formula; system; method; N(E) within ~0.4 eV of EF [states/eV per atom]
CdI2-type iridium ditelluride; neutral Ir vacancy defect, 27-atom cell; LDA; 0.593